DFT results

Calculations on a (101) thin film of Ta3B2 (t ≈ 9 Å, outermost Ta atoms replaced with Hf) with HSE06 yield a calculated band gap of 0.0 eV.

Calculations on Ag substituting for Mg in SrMgCu2Si2 (space group P-3m1) (1 in 4) with LDA yield a density of states within about 0.4 eV of the Fermi level of 0.392 states/eV per atom.

Calculations on Tl2CsH3F6 (space group C2/m) with optPBE-vdW (remark: doubtful) yield a hole mass (harmonic mean over directions) of 2.719 m_e.

With r2SCAN+rVV10, we obtain for a neutral In vacancy in CaInO2Cl (space group C2/m) (30-atom cell) a net spin moment of the cell of 3 μB and a largest spin moment on one atom of 0.830 μB.